{"compound": "PbCd₃S₄ (lead cadmium sulfide)", "space_group": "Cc", "method": "PBEsol+D3(BJ)", "remark": "doubtful: it includes the strain energy of another functional's geometry", "ΔE vs. Pm order [meV/atom]": -18.51}